Calculated properties

When an isolated pair of neutral Na and Ca atoms (lowest electronic state found, spin-unrestricted) is calculated with scalar-relativistic r2SCAN, the number of unpaired electrons (nα − nβ) at r = 0.4 Å is 1, the number of unpaired electrons (nα − nβ) at r = 0.5 Å is 3, the number of unpaired electrons (nα − nβ) at r = 0.6 Å is 3, the number of unpaired electrons (nα − nβ) at r = 0.7 Å is 3, the number of unpaired electrons (nα − nβ) at r = 0.8 Å is 1 and the number of unpaired electrons (nα − nβ) at r = 0.9 Å is 1. We ran r2SCAN on the (111) CTB in zinc sulfide in F-43m (rotation-type twin, compressed by 3% perpendicular to the fault plane, constant-stress enthalpy including the work term) and found that its expansion normal to the fault plane is 0.013 Å and its −eΔφ across the fault, going toward the cation face (φ = electrostatic potential) is 0.015 eV. We ran r2SCAN with a full core hole on an O atom (neighbours Ga at 1.82 Å (which has 4 O), Zn at 1.89 Å (4 O), Zn at 1.94 Å (4 O)) in amorphous 1:1:4 indium-gallium-zinc oxide (undefected host, quenched structure no. 4, broadening width 1 eV, energies corrected to reproduce the experimental peak in ZnO) (remark: such values missed their lab check; a learned potential made the glass) and found that its O K-edge XANES onset energy at σ = 0.25 Mb is 532.10 eV, its center of mass of the O K-edge XAS spectrum between 528 and 548 eV is 538.77 eV, its O K-edge NEXAFS peak position (1st of 2) is 536.7 eV and its absorption peak position E_peak at the O K edge (peak 2 of 2) is 539.1 eV. We ran r2SCAN+rVV10 on polar orthorhombic (Pca21) Hf0.5Zr0.5O2 with Cd on 9.38% of the cation sites and compensating vacancies on 4.69% of the O sites (stress-free, one quasi-random Zr15Hf14Cd3O61 cell, uniform polarization reversal with oxygen crossing the cation planes, through Pbcm) (remark: the polar phase is strongly distorted; a more distorted form of the stress-free polar phase is lower) and found that its transition-state cell volume normalised by the number of cation sites is 33.62 Å³ and its calculated E_gap (at the transition state) is 3.28 eV.